- ferroelectric o-phase (Pca21) Hf0.5Zr0.5O2 (001) layer between two grounded O-terminated RuO2 (100) contacts, 8 cation planes thick, ordered alloy, rutile RuO2 strained to fit the film, abrupt single-domain model, polarization counted from cubic fluorite, with 1/2 O removed for each outermost cation at its top interface, polarized away from the top interface: spin-polarized r2SCAN+rVV10 on geometries relaxed without spin (remark: the same calculation in HSE06 missed its lab check; sensitive to spin) electron barrier (interface that the polarization points away from) 2.13 eV, electron barrier (interface that the polarization points toward) 1.69 eV, hole barrier (interface that the polarization points away from) 2.47 eV, hole barrier (interface that the polarization points toward) 2.90 eV
- slab of hexagonal wurtzite Al0.67Sc0.33N(0001) in contact on both sides with the (0001) surface of short-circuited ruthenium electrodes, 8 cation planes thick, ordered alloy with zigzag chains of the rarer cation, hcp Ru strained to fit the film, abrupt single-domain model, with 1 N added for each outermost cation at its top interface, polarized toward the top interface: LDA on r2SCAN+rVV10 geometries (remark: the same calculation in HSE06 missed its lab check) electron barrier (interface that the polarization points away from) 1.21 eV, electron barrier (interface that the polarization points toward) 1.62 eV, hole barrier (interface that the polarization points away from) 1.63 eV, hole barrier (interface that the polarization points toward) 1.22 eV
- (0001)-oriented wurtzite Al0.67Sc0.33N between short-circuited titanium-terminated TiN(111) electrodes, 8 cation planes thick, ordered alloy with zigzag chains of the rarer cation, rock-salt TiN strained to fit the film, single domain, with In in place of all the outermost cations at its top interface, polarized toward the top interface: RPBE on r2SCAN+rVV10 geometries (remark: the same calculation in HSE06 missed its lab check; the electrode is strained by up to 5.6%; an interface reacted) electron barrier (interface that the polarization points away from) 0.41 eV, electron barrier (interface that the polarization points toward) 0.98 eV, hole barrier (interface that the polarization points away from) 2.47 eV, hole barrier (interface that the polarization points toward) 1.90 eV
- wurtzite Al0.86Sc0.14N(0001) capacitor with short-circuited Ta(111) electrodes, 8 cation planes thick, ordered alloy with zigzag chains of the rarer cation, bcc Ta strained to fit the film, abrupt single-domain model: TASK on r2SCAN+rVV10 geometries (remark: the same calculation in HSE06 missed its lab check; an electrode reconstructed) electron barrier (interface that the polarization points away from) 1.97 eV, electron barrier (interface that the polarization points toward) 1.95 eV, hole barrier (interface that the polarization points away from) 2.44 eV, hole barrier (interface that the polarization points toward) 2.46 eV